Formula  Case  Theory  Remark  Result
Ge-Ge bond scission of the Ge model cluster GeH(GeH3)2-GeH3 by F⁻ in the presence of NH4⁺ in water  3 more waters included explicitly, 1 mol dm⁻³ etchant with its components already associated, proceeds directly with no adduct  ωB97M-V/C-PCM//B3LYP-D4  this method missed its lab check; ωB97M-V's barriers for Ge and SiGe are far above those from measured etch rates  largest free energy barrier at 25 °C measured from the reactants or any preceding minimum 154.4 kJ mol⁻¹; log10 of the reaction rate per bond in 1/s from the Eyring equation at 25 °C with the preassociated etchant complex at 1 M -14.3
Si-N bond scission by aqueous H3PO4 in Si(NH2)2(OH)-NHSiH3 (a model cluster for Si3N4)  etchant at 1 mol/L, no additional explicit waters, associative path  ωB97M-V/SMD//B3LYP-D4  this method missed its lab check; probably overstates the barrier, as another protonated group would leave first; ωB97M-V's Si-N barriers are far below those from measured etch rates  largest free energy barrier at 25 °C measured from the reactants or any preceding minimum 40.7 kJ mol⁻¹; log10(k_Eyring/s⁻¹) per bond at 25 °C with 1 mol/L etchant 5.7